Simulation summary

- MnFeCo4AlSi (P4/mmm, no. 123): r2SCAN meta-GGA shear modulus 125 GPa, Young's modulus of elasticity 316 GPa
- hafnium nickel zinc phosphide Hf2Ni8ZnP (Pmmm, no. 47): DFT (PBEsol) shear modulus 83 GPa, Young's modulus of elasticity 218 GPa
- ordered Mg0.6Zn0.4O (I4/mmm, no. 139): r2SCAN meta-GGA shear modulus 109 GPa, Young's modulus of elasticity 270 GPa
- lutetium titanium tantalum silicide Lu2TiTa2Si4 (P41, no. 76): r2SCAN meta-GGA shear modulus 104 GPa, Young's modulus of elasticity 254 GPa
- Sr2Ni2GeP (Aem2, no. 39): r2SCAN meta-GGA shear modulus 33 GPa, Young's modulus of elasticity 86 GPa
- barium nickel oxide BaNiO2 (P3121, no. 152): r2SCAN+U shear modulus 35 GPa, Young's modulus of elasticity 92 GPa
- LiB28N28 (P2/m, no. 10): r2SCAN+rVV10 shear modulus 100 GPa, Young's modulus of elasticity 245 GPa
- Ti7Rh10Ga3 intermetallic (P4/mmm, no. 123): r2SCAN meta-GGA shear modulus 73 GPa, Young's modulus of elasticity 197 GPa